r²SCAN + transition-state theory with a kT/h prefactor run on •Ga≡N3 defect near the interface of SiO2 on polar-face GaN, 0.7 Å into the GaN from interface 1, the Ga face, (0001), of GaN against SiO2, total charge 0, reaction: Ga-H + H2O → Ga-OH + H2 (remark: one path at one site in one model; an end point may not be fully relaxed; more than one step, with one saddle converged; not checked against measurements) finished: log10 of the ZPE-corrected forward rate constant in s⁻¹ at 125 °C = -20.5, log10 of the ZPE-corrected forward rate constant in s⁻¹ at 400 °C = -6.6
r²SCAN+rVV10 run on polar orthorhombic (Pca21) ZrO2 with N on 3.12% of the anion sites and compensating vacancies on 1.56% of the O sites, (111) film at -2% biaxial strain, Zr32O61N2 cell finished: volume per cation = 33.33 Å³, avg. polar displacement of anions vs. ideal fluorite lattice sites = 0.279 Å, half the trace of the in-plane stress tensor (tensile positive) = -7.6 GPa